Calculated properties

compound  space group  functional  average bond length from Zn to its 4 closest atoms [Å]
ZnSiS3  Cc  DFT (PBEsol)  2.336